Computed values

crystal  symmetry  functional  result
C14H10HgN6S2  C2/c  r2SCAN+rVV10  electron occupation of the 5d subshell per mercury atom 9.9; barycentre of the filled part of the Hg 5d band referenced to the valence band edge Ev -5.62 eV; electron occupation of the 2p subshell per carbon atom 2.7; barycentre of the filled part of the C 2p band referenced to the valence band edge Ev -4.65 eV; electron occupation of the 2p subshell per nitrogen atom 3.5; barycentre of the filled part of the N 2p band referenced to the valence band edge Ev -3.26 eV
La2MgGa  P4/mmm  DFT-r2SCAN  electron occupation of the 4p subshell per gallium atom 2.2; barycentre of the filled part of the Ga 4p band referenced to the Fermi energy -1.27 eV
C10H10N2NiS8  P21/c  r2SCAN+rVV10  electron occupation of the 2p subshell per carbon atom 2.6; barycentre of the filled part of the C 2p band referenced to the valence band edge Ev -5.96 eV; electron occupation of the 3p subshell per sulfur atom 4.1; barycentre of the filled part of the S 3p band referenced to the valence band edge Ev -3.61 eV
Rb2MnVS4  Fddd  r2SCAN+rVV10  electron occupation of the 3p subshell per sulfur atom 4.9; barycentre of the filled part of the S 3p band referenced to the valence band edge Ev -3.16 eV
C12H20N2O5  P-1  r2SCAN+rVV10  electron occupation of the 2p subshell per carbon atom 2.7; barycentre of the filled part of the C 2p band referenced to the valence band edge Ev -5.48 eV; electron occupation of the 1s subshell per hydrogen atom 0.6; barycentre of the filled part of the H 1s band referenced to the valence band edge Ev -5.90 eV; electron occupation of the 2p subshell per oxygen atom 4.8; barycentre of the filled part of the O 2p band referenced to the valence band edge Ev -3.92 eV
Mg3IrGa3Ge2  P-62m  DFT-r2SCAN  electron occupation of the 4s subshell per germanium atom 1.5; barycentre of the filled part of the Ge 4s band referenced to the Fermi energy -8.48 eV; electron occupation of the 4p subshell per germanium atom 3.5; barycentre of the filled part of the Ge 4p band referenced to the Fermi energy -2.88 eV
Sc3Rh5  Cmmm  DFT-r2SCAN  electron occupation of the 3d subshell per scandium atom 1.8; barycentre of the filled part of the Sc 3d band referenced to the Fermi energy -2.44 eV; electron occupation of the 4d subshell per rhodium atom 8.4; barycentre of the filled part of the Rh 4d band referenced to the Fermi energy -2.40 eV
ordered Ba0.0625Sr0.1875Ca0.75  P4/mmm  DFT-r2SCAN  electron occupation of the 5p subshell per barium atom 6.0; barycentre of the filled part of the Ba 5p band referenced to the Fermi energy -14.35 eV
Ba2As2Te5  P21  r2SCAN+rVV10  electron occupation of the 5s subshell per tellurium atom 1.9; barycentre of the filled part of the Te 5s band referenced to the valence band edge Ev -10.50 eV; electron occupation of the 5p subshell per tellurium atom 4.6; barycentre of the filled part of the Te 5p band referenced to the valence band edge Ev -2.04 eV
VNICl3  P-1  r2SCAN+U+rVV10  electron occupation of the 3d subshell per vanadium atom 3.3; barycentre of the filled part of the V 3d band referenced to the valence band edge Ev -2.86 eV; electron occupation of the 2p subshell per nitrogen atom 3.6; barycentre of the filled part of the N 2p band referenced to the valence band edge Ev -3.45 eV; electron occupation of the 5p subshell per iodine atom 4.4; barycentre of the filled part of the I 5p band referenced to the valence band edge Ev -1.57 eV
PaZrMoO6  P-31c  r2SCAN+U  electron occupation of the 6d subshell per protactinium atom 1.6; barycentre of the filled part of the Pa 6d band referenced to the valence band edge Ev -4.11 eV; electron occupation of the 5f subshell per protactinium atom 1.5; barycentre of the filled part of the Pa 5f band referenced to the valence band edge Ev -2.57 eV; electron occupation of the 4d subshell per zirconium atom 1.7; barycentre of the filled part of the Zr 4d band referenced to the valence band edge Ev -3.85 eV
La2Cu4GaSi3  P-4m2  DFT-r2SCAN  electron occupation of the 4s subshell per gallium atom 1.2; barycentre of the filled part of the Ga 4s band referenced to the Fermi energy -6.50 eV; electron occupation of the 4p subshell per gallium atom 2.4; barycentre of the filled part of the Ga 4p band referenced to the Fermi energy -3.37 eV; electron occupation of the 3p subshell per silicon atom 3.2; barycentre of the filled part of the Si 3p band referenced to the Fermi energy -2.97 eV
CaPd2Pt3  P6/mmm  DFT-r2SCAN  electron occupation of the 4d subshell per palladium atom 9.4; barycentre of the filled part of the Pd 4d band referenced to the Fermi energy -2.78 eV; electron occupation of the 5d subshell per platinum atom 9.0; barycentre of the filled part of the Pt 5d band referenced to the Fermi energy -3.18 eV
TiNb4V  P-1  DFT-r2SCAN  electron occupation of the 3d subshell per titanium atom 2.8; barycentre of the filled part of the Ti 3d band referenced to the Fermi energy -1.27 eV; electron occupation of the 4d subshell per niobium atom 4.3; barycentre of the filled part of the Nb 4d band referenced to the Fermi energy -1.75 eV; electron occupation of the 3d subshell per vanadium atom 3.8; barycentre of the filled part of the V 3d band referenced to the Fermi energy -1.46 eV
CsAgRu2O8  R-3  DFT-r2SCAN  electron occupation of the 5p subshell per cesium atom 6.0; barycentre of the filled part of the Cs 5p band referenced to the Fermi energy -7.88 eV; electron occupation of the 4d subshell per silver atom 9.6; barycentre of the filled part of the Ag 4d band referenced to the Fermi energy -3.02 eV; electron occupation of the 4d subshell per ruthenium atom 5.3; barycentre of the filled part of the Ru 4d band referenced to the Fermi energy -6.75 eV
Au8Zn2Ge  Cm  DFT-r2SCAN  electron occupation of the 4p subshell per germanium atom 3.1; barycentre of the filled part of the Ge 4p band referenced to the Fermi energy -4.03 eV